## elementary step CH2CHCH(CH2)O* + O* → CH2CCH(CH2)O* + OH* on Rh(100)
RPBE//rev-vdW-DF2 results
remark: not checked against measurements
reaction energy (each species adsorbed separately): 0.16 eV

## the reaction SiCl2SiCl3* → SiCl3* + SiCl2* on Si-terminated HfSi(210) (axes b < c < a)
RPBE//rev-vdW-DF2 results
remark: not checked against measurements
reaction energy (each species adsorbed separately): -0.47 eV

## (111) surface of silicon with one Cl atop every top-layer Si atom, etch step Br2(g) → 2 Br (near the surface, with no covalent bond to it), with none of the surface's bonds parted (the first reaction of Br2 near the Si-Si back bond of (*Si)3SiCl), 1.15 nm² cell
rev-vdW-DF2//r2SCAN+rVV10 results
remark: not checked against measurements; the path was followed in a higher electronic state
reaction energy (from the separated reactants to the product): 1.93 eV

## the reaction CH3C(CH)OH* → CH3C(C)OH* + H* on Ir(100)
r2SCAN+rVV10//rev-vdW-DF2 results
remark: not checked against measurements
reaction energy (each species adsorbed separately): -0.60 eV

## Si0.5Ge0.5(100)-(2×1) with one H per dimer atom, etch step H(g) → H (on its neighbour Si), with the surface's Ge-Si parted (the first reaction of H• near the Ge-Si dimer bond of (*Si)2(*SiH)GeH), near the site: one Si atom starts bonded to H at 1.49, Ge at 2.38, Ge at 2.39, Ge at 2.44 Å, 1.22 nm² cell
HSE06-D3(BJ)//r2SCAN+rVV10 results
remark: not checked against measurements; one random arrangement of the alloy
reaction energy (from the separated reactants to the product): -1.12 eV

## H loss from Si2H6* to give SiH3SiH2* and H* on the Si-terminated (110) facet of Mo3Si already carrying 8.9 Cl adatoms per nm², 1.35 nm² cell
rev-vdW-DF2 results
remark: not checked against measurements; an adsorbed state may be short-lived; the layer rearranges into a higher form than its reference, and a lower one may exist
reaction energy (each species adsorbed separately): 0.57 eV

## decomposition of adsorbed Mo(HBr)(NH)Br to adsorbed Mo(NH)Br and HBr over the Mo/N-terminated (001) surface of β-Mo2N
rev-vdW-DF2 results
remark: this method puts whole depositions too far uphill; the program warned about an electronic state
reaction energy (each species adsorbed separately): -0.20 eV

## dissociation of adsorbed H2 into 2 adsorbed H on Co/Si-terminated CoSi(100) precovered with Cl at 8.5 atoms/nm², 1.17 nm² cell
rev-vdW-DF2 results
remark: not checked against measurements; the surface itself rearranges
reaction energy (each species adsorbed separately): -0.08 eV

## amorphous InGaZnO4, reaction Zn-O + H2 → Zn-H + H-O of one molecule with one Zn-O bond, lowest found in a search over such bonds
PBE0-D3(BJ) on r2SCAN+rVV10 geometries results
remark: the same calculation in r2SCAN+rVV10 missed its lab check on reaction energies; a learned potential made the glass; the search is unsure in glasses with a metal; reducing the cations instead may be far more favourable; includes a lasting rearrangement of the glass
reaction energy (from the free gas and the empty glass, negative if favourable): -0.36 eV

## the reaction CH2CHCHO* → CH2CHCO* + H* on Ni(111)
RPBE//rev-vdW-DF2 results
remark: not checked against measurements
reaction energy (each species adsorbed separately): 0.06 eV

## SiH2I2* → SiH2I* + I* on Si-terminated tetragonal WSi2(112) with 14.5 preadsorbed Si atoms/nm², 1.24 nm² cell
r2SCAN+rVV10//rev-vdW-DF2 results
remark: not checked against measurements; the surface itself rearranges; the layer rearranges into a lower form than its reference; an adsorbed state may be short-lived; the search may have missed a lower arrangement of the layer
reaction energy (each species adsorbed separately): -1.48 eV

## Cl atom transfer from adsorbed NiCl2 to the Al-terminated NiAl(100) surface, leaving NiCl*
r2SCAN+rVV10//rev-vdW-DF2 results
remark: this method puts whole depositions too far uphill
reaction energy (each species adsorbed separately): -0.08 eV

## adsorbed CuCl splitting into Cu* and Cl* on the Al-terminated θ-CuAl2 (001) facet precovered with 6.2 C2H5 per nm², 1.46 nm² cell
optB88-vdW//rev-vdW-DF2 results
remark: this method puts whole depositions too far uphill; the surface itself rearranges; the layer rearranges into a lower form than its reference; an adsorbed atom has sunk below the surface; the layer has a lower arrangement that the search missed
reaction energy (each species adsorbed separately): -0.78 eV

## the reaction cyclo[CH(SiI)CHCHCHCH]* → (Cp)* + SiI* on Si-terminated C49-TiSi2(021) (axes a < c < b)
rev-vdW-DF2 results
remark: not checked against measurements
reaction energy (each species adsorbed separately): -0.05 eV

## reaction Mo(PhEt)2* + O* → Mo(PhEt)* + cyclo[C(CH2CH3)CHCH(O)CHCHCH]* on Mo(111), PhEt: ethylbenzene
optB88-vdW//rev-vdW-DF2 results
remark: this method puts whole depositions too far uphill; an adsorbate's ring lies on the surface, and has nearly left its metal
reaction energy (each species adsorbed separately): -1.85 eV

## I elimination, SiIOCH(CH2N(CH3)2)(CH3)* → SiOCH(CH2N(CH3)2)(CH3)* + I*, on Ni/Si-terminated NiSi(010) (b < a < c axis convention)
optB88-vdW//rev-vdW-DF2 results
remark: not checked against measurements
reaction energy (each species adsorbed separately): -0.12 eV

## SiI2(CH3)2* → SiI2CH3* + CH3* on Cu(111)
optB88-vdW//rev-vdW-DF2 results
remark: not checked against measurements
reaction energy (each species adsorbed separately): 1.16 eV

## reaction Si2H6* → 2 SiH3* on Si-terminated PtSi(011) (axes b < a < c) precovered with 4.4 PF3 per nm², 1.58 nm² cell
r2SCAN+rVV10//rev-vdW-DF2 results
remark: not checked against measurements; the layer rearranges into a lower form than its reference; an adsorbed state may be short-lived; the search may have missed a lower arrangement of the layer
reaction energy (each species adsorbed separately): -1.90 eV

## otherwise clean GaSb(110), reaction PH2* + H* → PH* + H2(g) (elimination from an adsorbed fragment; the group's H leaves with the other site's H) at two bonded surface atoms (Ga-PH2 and Sb-H), 1.58 nm² cell
RPBE//r2SCAN+rVV10 results
remark: not checked against measurements
reaction energy (to the separated products): 0.22 eV
reaction energy (to the adsorbed products, before desorption): 0.31 eV
desorption energy of the gaseous product: -0.09 eV

## α-AlF3(11-20), ligand transfer F* + SiHCl(CH3)2 → Cl* + SiHF(CH3)2, which hands Cl to a top Al atom (originally bonded to 5 F), 1.39 nm² cell
r2SCAN+rVV10 results
remark: not checked against measurements; the ligand ends on another atom
reaction energy (from the most strongly bound state found to the separated products): 1.45 eV

## Re(0001) with its terrace covered by 1.0 O per nm², etch step *Re + *O → ReO(g) (the Re is an adatom, and takes O from the terrace), 1.05 nm² cell
rev-vdW-DF2//r2SCAN+rVV10 results
remark: not checked against measurements; the open-shell product is less sure
reaction energy (to the separated products): 7.23 eV
desorption energy of the gaseous product: 6.15 eV
desorption energy of the gaseous product (from its lowest adsorbed form found): 6.41 eV

## otherwise clean (110)-oriented InAs surface, reaction PH2* → PH* + H* (decomposition of an adsorbed fragment; the group's H moves to a surface As atom that is three or more bonds from its site) at two bonded surface atoms (In-PH2 and As-H), 1.57 nm² cell
HSE06-D3(BJ)//r2SCAN+rVV10 results
remark: not checked against measurements; the surface rearranged as it relaxed
reaction energy: 1.21 eV

## bare Pt(111) surface, reaction B2H6 → H* + B2H5* (dissociative adsorption), 1.07 nm² cell
r2SCAN+rVV10 results
remark: not checked against measurements; its electronic state is in doubt; other bonds change too
reaction energy (from the separated reactants to the product): -2.17 eV

## Al(CH3)I* → AlI* + CH3* step on Al-terminated D0₂₃ ZrAl3(110)
RPBE//rev-vdW-DF2 results
remark: this method puts whole depositions too far uphill
reaction energy (each species adsorbed separately): 0.26 eV

## SiH2Cl2* → SiHCl2* + H* on CsCl-type RuSi(110), Ru/Si termination, 6.2 CO per nm² precoverage, 0.97 nm² cell
optB88-vdW//rev-vdW-DF2 results
remark: not checked against measurements
reaction energy (each species adsorbed separately): -0.31 eV

## non-crystalline Hf2Si2O5N2, reaction Si-N + H2 → Si-H + H-N of one molecule with one Si-N bond, at one 1.68 Å bond picked for a low transition state, with the attacked Si bonded to 2 O and 2 N, and the leaving N to 2 Si and 1 Hf at angles of 121° and 128° to the bond
rev-vdW-DF2 on r2SCAN+rVV10 geometries results
remark: the same calculation in r2SCAN+rVV10 missed its lab check on reaction energies; a learned potential made the glass; other bonds change too; the search is unsure in glasses with a metal; the attacked bond doesn't fully break
reaction energy (from the free gas and the empty glass, negative if favourable): 0.40 eV

## porous organosilicate glass (SiCOH) with two methyl groups to three Si (modelled as Si27C18O45H54), reaction Si-CH3 + H2S → Si-SH + CH4 of one molecule with one Si-CH3 bond, at one 1.84 Å bond picked as typical, with the attacked Si bonded to 3 O and 1 C, and the leaving C to 3 H and 1 Si at angles of 110°, 111° and 111° to the bond
r2SCAN+rVV10 results
remark: this method missed its lab check on reaction energies; the glass is a bond-switching model
reaction energy (from the free gas and the empty glass, with the by-product removed to the gas, negative if favourable): -0.65 eV

## α-cristobalite SiO2(101) with 4.9 single silanols per nm², reaction O-SiH2(NEt2)* + O3 → O-SiH2(NEtCHMe-OOOH)* (oxidant's insertion; following O-H* + SiH2(NEt2)2 → O-SiH2(NEt2)* + HNEt2; the grafted Si is bonded to one O of the surface), 1.63 nm² cell
RPBE//r2SCAN+rVV10 results
remark: not checked against measurements; other bonds change too
reaction energy (from the separated reactants to the product): -1.52 eV

## OSG (SiCOH) with a Si-CH2-Si to Si-O-Si ratio of 1:3 (Si32C16O48H32 cell), reaction Si-O + H2S → Si-SH + H-O of one molecule with one Si-O bond, at one 1.62 Å bond picked as typical, with the attacked Si bonded to 3 O and 1 C, and the leaving O to 2 Si at an angle of 133° to the bond
rev-vdW-DF2 on r2SCAN+rVV10 geometries results
remark: the same calculation in r2SCAN+rVV10 missed its lab check on reaction energies; the glass is a bond-switching model; the attacked bond doesn't fully break
reaction energy (from the free gas and the empty glass, negative if favourable): 1.64 eV

## Ge(111), with one H on each top Ge atom, reaction Ge-H* + Ti(NMe2)4 → Ge-Ti(NMe2)3* + HNMe2 (ligand exchange on a hydrogen-ended surface), 1.25 nm² cell
HSE06-D3(BJ)//r2SCAN+rVV10 results
remark: not checked against measurements
reaction energy (from the separated reactants to the separated products): -0.61 eV

## reaction cyclo[C(CH3)(SiH2)CHCHCHCH]* → cyclo[C(CH3)(SiH)CHCHCHCH]* + H* on Si-terminated ZrSi2(021) (axes c < a < b)
rev-vdW-DF2 results
remark: not checked against measurements
reaction energy (each species adsorbed separately): -0.26 eV

## the reaction CH3OH* + O* → CH3O* + OH* on Ru(0001) precovered with 9.8 O per nm², 1.02 nm² cell
optB88-vdW//rev-vdW-DF2 results
remark: not checked against measurements
reaction energy (each species adsorbed separately): 0.30 eV